Computed values

r2SCAN predicts that the (112̄0) surface plane of Mn₂Fe₅Al (R3̄m, rhombohedral) has a work function of 4.39 eV. r2SCAN+rVV10 gives AgMgCdInTe4 (I-4) a net magnetic moment of 0.00 μB/atom. r2SCAN gives Zr₂Ni₂Hg (P4/mbm, tetragonal) a bulk modulus of 144 GPa. r2SCAN predicts that the (114) surface of NaAg7Ta4Nb4O24 (I4mm) (remark: perhaps lowered by a distortion) has a surface energy of 1.01 J/m2. r2SCAN predicts that monoclinic AlNbO₄ has a density of 4.33 g/cm³, an energy above competing phases of -27 meV/atom and a cohesive energy of 6.66 eV/atom. r2SCAN predicts that YIrSi3 (I4mm) has a formation energy of -0.83 eV/atom. G0W0 from r2SCAN, with the vacuum from r2SCAN gives the (101̄) surface plane of alpha-SrSiO₃ (C2/c, monoclinic) (against: InP) an ionisation energy by G0W0 of 9.15 eV and an electron affinity by G0W0 of 1.31 eV. the study of doping limits (r2SCAN+rVV10, against HSE06's band edges) predicts that Sb₂TeSe₂ (R3m, rhombohedral) has a n-type doping limit below the conduction-band bottom of 0.21 eV, a p-type doping limit above the valence-band top of -0.25 eV and a higher doping limit of 0.21 eV.